| crystal | system | method | remark | bond strength (BDE, 0 K) [eV] |
|---|---|---|---|---|
| gas-phase dissociation TiCl3(dmae) → TiCl3 + dmae | dmae: 2-dimethylaminoethoxo | B2GP-PLYP-D3(BJ)//ωB97X-D3(BJ) | not checked against measurements | 4.80 |
| gas-phase dissociation As(SMe)3 → As(SMe)2 + SMe | - | PBE0-D3(BJ)//ωB97X-D3(BJ) | not checked against measurements | 2.45 |